r²SCAN+rVV10 predicts that planar-constrained hexagonal h-GaN with 12.5% of the cations replaced by Mg and 12.5% by Ti (stress-free, one quasi-random Ga36Mg6Ti6N48 cell) (remark: not checked against measurements) has a relative energy with respect to the wurtzite phase of 292.0 meV per formula unit.

PBEsol on r²SCAN+rVV10 geometries gives hafnium substituted on the zirconium site at the 180° domain wall on (100) in ferroelectric Pca2_1 Hf0.5Zr0.5O2 (with the tetragonal pattern reversed and the polar layers in register, cations ordered in planes that alternate along c, charge 0, defect at (0.5, 0, 0.5) of the non-polar parent's cell, one defect per 51 Å² of wall, wall moving with oxygen crossing the cation plane) (remark: not checked against measurements) a domain-wall step barrier through the defect, easier direction of 0.105 eV, an activation energy for the domain wall to step through the defect (harder direction) of 0.124 eV, an overall activation energy for the domain wall to cross the defect, easier direction of 0.133 eV, a maximum cumulative energy rise as the domain wall passes the defect, harder direction of 0.137 eV and a pristine-wall migration barrier for the same area of wall of 0.116 eV.

scalar-relativistic LDA predicts that the Cl–Te pair (neutral atoms, isolated) (lowest electronic state found, classical scattering by the repulsive part of the potential, by centre-of-mass energy) (remark: not checked against measurements) has a MTCS at 100 eV of 4.53 Å², a MTCS at 300 eV of 2.70 Å², a MTCS at 1000 eV of 1.37 Å² and a MTCS at 3000 eV of 0.664 Å².

rev-vdW-DF2 predicts that an ordered monolayer of the thiol C8H18S (R-SH → RS* + ½ H2, R = octyl) on clean W(110) (4.72 molecules per nm², 1 per cell) (remark: this kind of calculation missed its lab check; such changes were mostly too negative) has a work function shift ΔΦ on coating of -2.06 eV.

GGA-PBEsol predicts that the solute Ru on the (110) surface of Mo (space group Im-3m) (unreconstructed, with the step along [1-11], on the vicinal (5 4 -1) surface with terraces 11.5 Å wide, one Ru per 8.1 Å of step, with Ru in place of a top-layer Mo atom in the terrace's middle) has a local magnetic moment on Ru of 0.0 Bohr magnetons.

r²SCAN gives polar orthorhombic (Pca21) HfO2 with Y on 6.25% of the cation sites and Nb on 6.25% of the cation sites (stress-free, one quasi-random Hf28Y2Nb2O64 cell, uniform polarization reversal through the tetragonal structure) (remark: not checked against measurements) a ferroelectric switching barrier of 63.7 meV per formula unit, an energy of the polarization-reversed state with respect to the starting state, for a fixed dopant arrangement of -3.0 meV per formula unit and a spontaneous polarization P_s (half the switched charge along c) of 51.6 μC/cm2.

ωB97X-D3(BJ) gives gaseous SnI3 (name: tin triiodide) a zero-point energy correction of 0.051 eV.

r²SCAN predicts that cadmium on the gallium site (Cd_Ga) in wurtzite gallium(III) nitride (space group P6_3mc, No. 186) (in its lowest form at each charge) (remark: not checked against measurements) has a (0/−) charge transition level above the VBM of 0.30 eV, a dε(0/-1)/dP, referenced to the VBM of 2 meV/GPa and a d[E_C − ε(0/-1)]/dP of 34 meV/GPa. Experimentally, GaN (P63mc) has a defect level above the valence band of 550 meV, or 0.55 eV (for Cd, acceptor on Ga site, low concentration).

harmonic transition-state theory on rev-vdW-DF2 gives the reaction Ru(dmbd)(CO)3* + O* → Ru(dmbd)(CO)2* + CO2* on Ru(0001) precovered with 7.5 O per nm² (1.59 nm² cell, dmbd: 2,3-dimethylbutadiene) (remark: this method missed its lab check on clean surfaces' barriers; an adsorbed state may be short-lived; the barrier may be too high, as the path starts above the reactants' lowest state; only an estimate, as no saddle converged; may be too fast, as any rise to the separated fragments isn't counted) a log₁₀(k_1/s⁻¹), forward step, per site with θ = 1 for each adsorbed reactant, T = 200 °C of -18.5, a log₁₀(k_1/s⁻¹), forward step, per site with θ = 1 for each adsorbed reactant, T = 300 °C of -12.8 and a log₁₀(k_1/s⁻¹), forward step, per site with θ = 1 for each adsorbed reactant, T = 400 °C of -8.8.

r²SCAN predicts that the Al atom adsorbed on Ca-terminated C15-Al2Ca(111) (top atoms shifted to the lowest form found in the cut's own cell) (remark: not checked against measurements; uses lower magnetic states in which it wasn't relaxed; this form of the face wouldn't be stable in equilibrium) has an effective formation energy at 300 °C relative to the stoichiometric bulk crystal of 0.90 eV.

r²SCAN+rVV10 on rescaled r²SCAN geometries predicts that interstitial oxygen (O_i) in trinickel aluminide (space group Pm-3m, No. 221) (most stable site, O next to 4 Ni and 2 Al, O taken from H2O with release of H2) (remark: not checked against measurements; run without spin, though r2SCAN would give the crystal moments) has an energy of solution ΔE_sol (ZPE not included) of 1.99 eV and a zero-point-corrected dissolution energy (zero-point term from r²SCAN) of 1.77 eV.

transition-state theory on ωB97M(2)//PBE0-D3(BJ) gives the gas-phase reaction Ge(dmamp)2 + H2O → Ge(OH)(dmamp) + Hdmamp (dmamp: 1-dimethylamino-2-methyl-2-propoxo) (remark: not checked against measurements; the barrier from the reactants' complex may be much higher) a log10 k_eff (s⁻¹) per molecule at 100 Pa co-reactant pressure and 200 °C of -5.3, a log10 k_eff (s⁻¹) per molecule at 100 Pa co-reactant pressure and 300 °C of -4.1 and a log10 k_eff (s⁻¹) per molecule at 100 Pa co-reactant pressure and 400 °C of -3.2.

transition-state theory on r²SCAN+rVV10 gives the reaction Mo(MeCp)(CO)2(NO) → Mo(MeCp)(CO)2* + NO* (Mo(MeCp)(CO)2(NO) = dicarbonyl(methylcyclopentadienyl)(nitrosyl)molybdenum) on bare C54-TiSi2(001) (1.57 nm² cell, gas at 10 Pa) (remark: this method missed its lab check on sticking probabilities; from a constrained structure, not a true saddle; the adsorbed molecule has a nearly broken bond; the slab has a lower form; with estimated vibrations) a log10 of the net turnover frequency in s⁻¹ at 150 °C, neglecting competing reactions of 4.2, a log10 of the net turnover frequency in s⁻¹ at 250 °C, neglecting competing reactions of 4.2, a log10 of the net turnover frequency in s⁻¹ at 350 °C, neglecting competing reactions of 4.1 and a log10 of the net turnover frequency in s⁻¹ at 450 °C, neglecting competing reactions of 4.1.

r²SCAN with HSE06 band edges predicts that interstitial manganese (Mn_i) in beta-trisilicon tetranitride (remark: a lower state may be missing) has a zero-phonon transition energy for electron capture by the q = +2 defect of 2.98 eV, a Franck-Condon shift d_FC for capture of an electron by a center of charge +2 of 0.55 eV, a mean phonon energy ħω for electron capture at q = +2 of 88 meV, a lower bound on the electron–phonon coupling strength (Huang–Rhys S) for electron capture at defect charge +2 of 6.3, a classical electron capture barrier for charge state +2 of 2.66 eV and an emission bandwidth at 300 K for electron capture by a center of charge +2 of 0.54 eV.

ωB97M(2)//ωB97M-V predicts that the gas-phase reaction SiH3Br → SiH2 + HBr (remark: the same calculation in ωB97M-V missed its lab check on main-group barriers; the saddle lies below the separated products) has an activation enthalpy at 298 K (one step) of 296.3 kJ/mol.

PW6B95-D3(BJ)//ωB97X-D3(BJ) predicts that the gas-phase oxidative addition Ru(cod)(CO)2 + NH3 → RuH(NH2)(cod)(CO)2 (cod: 1,5-cyclooctadiene) (remark: the same calculation in ωB97M-V missed its lab check on activation energies) has an activation enthalpy at 298 K relative to the separated reactants on the singlet surface of 92.6 kJ/mol.